Calculated properties

Q: What does DFT-HSE06 give for AlNiFeTa [F-43m]?
A: The calculated band gap E_g is 0.0 eV.

Q: What does PBEsol+U give for NdNiSi3 [I4mm]?
A: The calculated band gap E_g is 0.0 eV.

Task: estimate the HISS result for BaCaLi2P2 [P-3m1].
Answer: calculated band gap E_g 1.6 eV

Task: estimate the DFT-HSE06 result for InPt2Ti [Fm-3m].
Answer: calculated band gap E_g 0.0 eV

Q: What does rSCAN give for thortveitite-type Sc2Ge2O7 [C2/m]?
A: The calculated band gap E_g is 5.0 eV.

Q: What does LDA+SOC give for Co3Mo [I4/mmm] (using the MoPt3 cell parameters)?
A: The calculated band gap E_g is 0.0 eV.

Task: estimate the DFT (LDA) result for PbInNaO4 [I-4].
Answer: calculated band gap E_g 1.1 eV

Q: What does evGW0@r2SCAN give for ZnCd3Se4 [P3m1]?
A: The calculated band gap E_g is 1.7 eV.